Simulation summary

| Compound | System | Method | Remark | Length of the new indium–oxygen bond in the reaction product [Å] |
|---|---|---|---|---|
| α-cristobalite SiO2(101) with a single-silanol surface concentration of 4.9 × 10¹⁴ cm⁻² | reaction Zr-O-H* + InMe3 → Zr-O-InMe2* + CH4 (next cycle's ligand exchange; following O-H* + ZrCl4 → O-ZrCl3* + HCl and then O-ZrCl3* + H2O → O-ZrCl2(OH)* + HCl and then O-ZrCl2(OH)* + H2O → O-ZrCl(OH)2* + HCl and then O-ZrCl(OH)2* + H2O → O-Zr(OH)3* + HCl; the grafted Zr is bonded to one O and one OH of the surface), periodic cell with a 1.63 nm² cross section | r2SCAN+rVV10 | other bonds change too | 2.33 |